- Al5Ru8Ta3(113) in P4/mmm, #123: r²SCAN surface energy 2.9 J/m²
- Mn11ScGe11O36B in P1, #1: HSE06 volume 12 Å³ per atom
- Rh2KGeO6 in P21/m, #11: r²SCAN bulk modulus 69 GPa
- InFe3Te3 in P21/m, #11: a learned potential, on slabs that it relaxed and DFT didn't mean surface energy of the equilibrium shape, from slabs that a learned potential relaxed and DFT didn't 0.41 J/m², share of the equilibrium shape on its main form of face, from slabs that a learned potential relaxed and DFT didn't 23 %, flatness of the equilibrium shape, from slabs that a learned potential relaxed and DFT didn't 1.01, elongation of the equilibrium shape, from slabs that a learned potential relaxed and DFT didn't 2.03, sphericity of the equilibrium shape, from slabs that a learned potential relaxed and DFT didn't 0.87
- ordered PbSe0.25S0.75 in Pm-3m, #221: r2SCAN+rVV10 density 7.74 g/cm³, energy above competing phases 10 meV/atom, cohesive energy 3.70 eV/atom
- Ca10As2S7 in Cmc21, #36: r²SCAN energy of formation -2.1 eV per atom
- Sc2VO5 in Cmc21, (110) surface: r2SCAN+rVV10 ionization potential 4.4 eV
- barium aluminum tantalate in P-3m1, #164: HSE06 calculated band gap 4.9 eV
- kyanite-type Al2GeO5 in P-1, #2: HSE06 calculated band gap 6.0 eV
- AuMn2CoO6 in C2/m, #12: r2SCAN+U bulk modulus 104 GPa
- scandium aluminate perovskite, interstitial Ni (Ni(i)): r2SCAN, against HSE06's band edges defect's donor level, below the conduction-band bottom 2.43 eV, defect's deepest level, from the nearer band edge 2.59 eV
- Al4Zn9Sb4Se9 in I-4, #82: r²SCAN energy of formation -0.6 eV per atom